We ran r2SCAN on NiRh14 (P42/mnm, No. 136) and found that its formation enthalpy is 0.21 eV/atom. When silver sulfide (Cmcm, No. 63) is calculated with r2SCAN, the formation enthalpy is -0.13 eV/atom. Measurements on Ag2S (P21/c) find a formation enthalpy of -32.6 kJ/mol, or -0.113 eV/atom. We ran r2SCAN on Cu2IrO6 (Pnnm, No. 58) and found that its formation enthalpy is -0.56 eV/atom. When Al7Cu4LuO16 (P2/m, No. 10) is calculated with r²SCAN+U, the formation enthalpy is -2.61 eV/atom. When Be3K4O5 (C2/c, No. 15) is calculated with r2SCAN, the formation enthalpy is -2.20 eV/atom. We ran r2SCAN on NVZr (P4/nmm, No. 129) and found that its formation enthalpy is -1.36 eV/atom. When Ca2O8Sn3 (C2/m, No. 12) is calculated with HSE06, the formation enthalpy is -2.16 eV/atom. When Cu3RhSc4 (Pmmm, No. 47) is calculated with r2SCAN, the formation enthalpy is -0.46 eV/atom. We ran r2SCAN on Gd2O2Sb (I4/mmm, No. 139) and found that its formation enthalpy is -2.90 eV/atom. We ran r²SCAN+rVV10 on HfNCl (R-3m) and found that its formation enthalpy is -2.20 eV/atom. When Ag2CdSSe3Sn (Cm, No. 8) is calculated with r2SCAN, the formation enthalpy is -0.42 eV/atom. When S3Sb4SeTe2 (Pmc21, No. 26) is calculated with r²SCAN+rVV10, the formation enthalpy is -0.21 eV/atom.